First-principles data

| Formula | Case | Theory | Remark | ⁸⁹Y Fermi contact coupling a$_{iso}$ [MHz] | A$_{dip}$(⁸⁹Y) (A∥ = A$_{iso}$ + 2A_dip) [MHz] |
|---|---|---|---|---|---|
| cubic yttrium oxide | Zn$_{Y}$, charge -2, spin 1/2, on the Y site with 6 O at a mean 2.28 Å, about C1 symmetry, nucleus: Y with 6 O at 2.25 to 2.35 Å, 3.17 Å from the atom with the most spin | r²SCAN on HSE06 geometries | this charge is never the stable one; the isotropic part lacks core polarization | -17.5 | -2.42 |